First-principles data

* PbLi₂O₃ (space group #15): r2SCAN meta-GGA net magnetic moment μ 0.00 μ_B/atom
* AuLiSe (space group #70): r²SCAN+rVV10 ρ_calc 7.46 g/cm3, energy above the convex hull of competing phases 41 meV per atom, cohesive energy Ec 3.41 eV/atom
* RhTeBr (space group #62): r²SCAN, quasi-harmonic to first order r2SCAN-calculated average linear thermal expansivity at T = 300 K 15.6 10⁻⁶/K, Grüneisen γ (300 K, r²SCAN) 1.28, thermal pressure coefficient αK_T at 300 K calculated with r²SCAN 2.04 MPa/K, r2SCAN a-axis CTE at 300 K 40.5 10⁻⁶/K, linear thermal expansion coefficient along the b axis at 300 K (r2SCAN) -0.7 10⁻⁶/K, c-axis CTE at 300 K (r2SCAN) 6.9 10⁻⁶/K
* AlAsO₄ (space group #63): a calculation of effective masses (r²SCAN on HSE06's structure, without spin-orbit coupling) average hole effective mass 2.60 mₑ, electron DOS mass 0.42 mₑ, effective electron mass mn* in the direction of lowest mass 0.33 mₑ, m*e along the heaviest axis 0.50 mₑ, energy separation to the next conduction band at the CBM 1.96 eV, DOS effective mass md* for holes 6.54 mₑ
* KTlGe (space group P63/mmc): r²SCAN+rVV10 spectral width of the hyperbolic region 0.39 eV, chroma in the L*a*b* color space 11, L* value 69, CIELAB a* 0.00, CIE b* -11, integrated solar absorptance A_sol of an optically flat surface 58 %
* KLaBi2O6 (space group R3): r2SCAN meta-GGA (remark: without LO-TO splitting) highest optical phonon frequency at Γ 532 cm^-1
* Mo2P3 (space group Cmc21): r2SCAN meta-GGA formation energy per atom -0.53 eV/atom
* ZrRbSF₃ (space group #51): r²SCAN+rVV10 formation energy per atom -3.20 eV/atom